DFT results

Q: What does PET-OMat-S (machine-learned potential) give for the (010) surface of MgCu2O3 (Pmmn) (9.3 Å film)?
A: The surface energy is 1.3 J/m^2.

Q: What does DFT-PBEsol give for the (110) surface of Fe2CoAl (F-43m) (9.9 Å film)?
A: The surface energy is 2.6 J/m^2.

Task: estimate the PET-OMat-S (machine-learned potential) result for U2Co2Sn(1 0 0) (P4/mbm) (slab thickness = 10.8 Å).
Answer: surface energy 1.4 J/m^2

Q: What does mBEEF give for D019 MoIr3(0001) (slab thickness = 4.4 Å) (remark: doubtful: it includes the strain energy of another functional's geometry)?
A: The surface energy is 2.7 J/m^2.

Task: estimate the r2SCAN+D3(BJ) result for YNbN2O(0 1 0) (Pmc21) (slab thickness = 6.2 Å).
Answer: surface energy 1.0 J/m^2

Task: estimate the DFT-r2SCAN result for Hf2TiIrO8(1 0 0) (Cmm2) (slab thickness = 10.0 Å).
Answer: surface energy 1.4 J/m^2

Task: estimate the DFT-PBEsol result for NiCu3(0 0 1) (Pmmn) (slab thickness = 4.3 Å).
Answer: surface energy 1.8 J/m^2

Q: What does HISS give for the (001) surface of UB12 (Fm-3m) (7.4 Å film) (remark: doubtful: it includes the strain energy of another functional's geometry)?
A: The surface energy is 4.5 J/m^2.

Q: What does DFT-PBEsol give for NiNbGe2(1 0 1) (P4/nmm) (slab thickness = 10.1 Å)?
A: The surface energy is 2.0 J/m^2.

Q: What does DFT-PBEsol give for the (110) surface of CaLaNiCu (Amm2) (8.5 Å film)?
A: The surface energy is 0.9 J/m^2.

Q: What does PET-OMAD-S (machine-learned potential) give for Mg3La3Ir2Au(10-10) (P-62m) (slab thickness = 19.6 Å)?
A: The surface energy is 1.0 J/m^2.

Q: What does vdW-DF3-opt1 give for La2STe2(0 1 0) (Cmc21) (slab thickness = 8.8 Å) (remark: doubtful: it includes the strain energy of another functional's geometry)?
A: The surface energy is 0.8 J/m^2.